AgAuInSn (I-4m2); r2SCAN meta-GGA; heat of formation: 0.0 eV/atom
O$_{3}$SnSr (Imma), +2.25% shear strain between [001] and [100]; DFT (PBEsol); ε$_{s}$: 19; vs experiment: unstrained O3SnSr (perovskite, Pnma): static permittivity 18 (ceramic, 293 K, at 1 MHz)
AlSeH (P1); GW (G₀W₀@HSE06); calculated minimum direct energy gap: 4.371 eV
OsP$_{4}$ (C222$_{1}$), on the lattice of FeP4; HSE06 hybrid DFT; average nearest-neighbor distance ⟨d$_{NN}$⟩: 2.141 Å; avg. NN distance at the Os site (6 neighbors): 2.281 Å
CaN$_{4}$SrTi$_{2}$ (P4mm); vdW-DF2; calculated minimum direct energy gap: 0.938 eV
MgMoN2 (P63/mmc); RS-DDH; calculated E$_{gap}$: 1.2 eV
K2CdSiS4 (I-42m); r2SCAN meta-GGA; CBM effective mass: 0.38 m_0
AgZn$_{3}$ (Cmmm); DFT (PBEsol); DOS near E$_{F}$ (about ±0.2 eV): 0.253 states/eV per atom; average v$_{F}$: 10.76 10⁵ m/s; directionally averaged bare plasma frequency: 8.934 eV; orientationally averaged ρλ figure of merit: 8.245 10⁻¹⁶ Ω m²